DFT results

crystal & system & method & remark & result \\
\hline
bare β-Si3N4(0001) & surface Si atom (bonded to 3 N, and to Cl of the adsorbate; 0.3 Å below the adsorbate-free surface's top heavy atom; Si-N 1.69 to 1.75 Å, Si-adsorbate Cl 2.17 Å) beside intact adsorbed AlCl3, coverage 0.67 per nm² & r2SCAN ΔSCF on r2SCAN+rVV10 geometries & its lab check passed, but had no case like this; the surface is metastable, as it has a lower form; at best metastable, as a reacted form is lower & core-level Si 2p3/2 binding energy (from the vacuum level of the adsorbate-free surface, calibrated to one measured line) 108.12 eV; core-level Si 2p3/2 binding-energy shift (relative to the substrate's own line) 1.31 eV; initial-state part of the Si 2p3/2 shift (relative to the substrate's own line) 1.33 eV; final-state (screening) part of the Si 2p3/2 shift (relative to the substrate's own line) -0.02 eV \\
In$_{2}$O$_{3}$ in the amorphous state & O atom (bonded to 3 In; 3.68 Å from the defect) at an O vacancy (charge 0; the missing O was bonded to 3 In; nearest metals In at 1.7 Å, In at 2.1 Å, In at 2.3 Å, In at 3.3 Å and In at 4.0 Å) & r2SCAN & not checked against measurements; a learned potential made the glass; the structure isn't a minimum in HSE06; it may ionize in a larger cell; with the core hole its sign may differ & initial-state O 1s binding-energy shift (relative to its element's mean in the defect-free film) -0.06 eV; initial-state O 1s binding-energy shift (relative to the same atom without the defect) 0.05 eV \\
tetragonal (P42/nmc) ZrO2 with Ti on 6.25% of the cation sites & clamped to the polar phase's (111) plane at +3% biaxial strain, in its own lowest orientation, one quasi-random Zr30Ti2O64 cell & LDA & not checked against measurements; the tetragonal cell is distorted, and is tetragonal only on average & mean optical permittivity 5.56 \\
adlayer of tmeda on Ni/Si-terminated NiSi(111) & 1.54 nm² cell, tmeda: tetramethylethylenediamine & rev-vdW-DF2 & - & work function (0.6 per nm²) 3.37 eV; mean Bader charge per adsorbate (0.6 per nm²) -0.01 e; work function (1.3 per nm²) 2.56 eV; mean Bader charge per adsorbate (1.3 per nm²) -0.04 e; work function (1.9 per nm²) 2.54 eV; mean Bader charge per adsorbate (1.9 per nm²) -0.06 e \\
Al(CH2CHCH2)Cl2 adsorbed on Al/Co-terminated CoAl(110) & - & detailed balance with unit sticking on RPBE//rev-vdW-DF2 & the same calculation in rev-vdW-DF2 missed its lab check on binding energies; some starts fell apart, so it may be short-lived & log10 of the desorption rate constant in s⁻¹ (200 °C) 3.6; log10 of the desorption rate constant in s⁻¹ (300 °C) 6.3; log10 of the desorption rate constant in s⁻¹ (400 °C) 8.1 \\
hydroxylated α-Al$_{2}$O$_{3}$(0001) slab bearing 15.3 bridging OH per square nanometer of surface & band of the symmetric Si-H stretch of SiH3 bonded to O (one mode per cell) at the reacting site after the step O-H* + SiH3(NSi2H6) → O-SiH3* + disilazane, 1.4 nm² cell & r2SCAN+rVV10 & not checked against measurements; the product may have lower forms & infrared intensity (per cell, field normal to the surface) 33 km/mol \\
an intermediate of the gas-phase ligand exchange SiBr4 + AlH3 → SiHBr3 + AlH2Br & singlet, with both the old and the new bonds & ωB97X-D3(BJ) & - & entropy at 298 K and 1 bar relative to the separated reactants -134.2 J/(mol K); Si-Al distance (additional bond between the two reactants) 2.91 Å; Si-Al Mayer bond order (additional bond between the two reactants) 0.17; total Hirshfeld charge on the first reactant's atoms 0.02 e \\
the reaction CH2CN* → CHCN* + H* on Ni(111) & - & r2SCAN+rVV10//rev-vdW-DF2 & the same calculation in rev-vdW-DF2 missed its lab check & activation barrier from the adsorbed reactant 0.91 eV \\
TiSi$_{2}$ deposition by thermal ALD on (111)-oriented, silicon-terminated C54 TiSi$_{2}$ exposed to TiF$_{4}$ and then SiH$_{3}$Cl in each cycle & doses: 10 Pa for 2 s then 100 Pa for 10 s, with 5 s purges & a mean-field microkinetic model on rev-vdW-DF2 (worse than guessing on published processes) & this model missed its lab check; some by-products' volatility is assumed; saturation is unsure, as dense layers rebuild the surface; no growth of TiSi2; that may be false, as this functional puts deposition too far uphill & net Si growth per cycle (100 °C) 0.00 atoms/nm²; net Ti growth per cycle (100 °C) 0.00 atoms/nm²; net Si growth per cycle (200 °C) 0.013 atoms/nm²; net Ti growth per cycle (200 °C) 0.0068 atoms/nm² \\
bare Mo(110) surface & surface Mo atom (bonded to H and 10 Mo; level with the adsorbate-free surface's top heavy atom; one of 6 alike) beside the adsorbed product of the step SiH2* → SiH* + H* (earlier: SiH4 dissociates at its bond to H, then the fragment gives H to the face), coverage 0.89 per nm² & PBEsol ΔSCF on r2SCAN+rVV10 geometries & its lab check passed, but had no case like this; the product may have lower forms & core-level Mo 3d5/2 binding energy (from the Fermi level, calibrated to one measured line) 227.71 eV; core-level Mo 3d5/2 binding-energy shift (relative to the substrate's own line) -0.19 eV \\
hydroxyl-terminated wurtzite ZnO(0001) with bridging OH at a surface density of 5.6 nm⁻² & surface O atom (bonded to Zn, and to Si of the adsorbate; 0.1 Å above the adsorbate-free surface's top heavy atom) beside the adsorbed product of the step O-H* + SiH2Cl2 → O-SiH2Cl* + HCl, coverage 0.92 per nm² & r2SCAN ΔSCF on r2SCAN+rVV10 geometries & its lab check passed, but had no case like this; the slab has an unscreened polarization field; the slab's own field lowers the top's lines by roughly 0.2 eV against the substrate's; the product may have lower forms & core-level O 1s binding energy (from the vacuum level of the adsorbate-free surface, calibrated to one measured line) 534.12 eV; core-level O 1s binding-energy shift (relative to the substrate's own line) 0.84 eV; initial-state part of the O 1s shift (relative to the substrate's own line) 0.15 eV \\
pristine AlN(10$\bar{1}$0) after adsorption of 4.3 HBr/nm² & 0.93 nm² cell & r2SCAN+rVV10 & - & mean Bader charge (added H bonded to 1 N) 0.40 e; mean H-N bond length (added H bonded to 1 N) 1.026 Å \\